r2SCAN run on tetragonal CaRhN (space group P4₂/mmc), neutral carbon interstitial (Cᵢ), vs. pure elements, 24 atoms/cell finished: defect formation energy = 1.72 eV
HSE06 run on tetragonal Ta₃IrRh₂ (space group P4/mmm), neutral tantalum vacancy (V_{Ta}) (next to 4 Ir, 4 Rh and 4 Ta), vs. pure elements, 24 atoms/cell (remark: doubtful: it includes the strain energy of another functional's geometry) finished: defect formation energy = 2.65 eV
r2SCAN run on monoclinic Cs₃RbCd₂Pb₂ (space group Pm), neutral lead vacancy (V_{Pb}) (site 2 of 2), vs. pure elements, 32 atoms/cell (remark: doubtful) finished: defect formation energy = 1.94 eV
MS1 run on Ba2NbN3 (space group C2/c), neutral Nb vacancy, 24-atom cell, from the pure elements (remark: doubtful: it includes the strain energy of another functional's geometry) finished: defect formation energy = 10.94 eV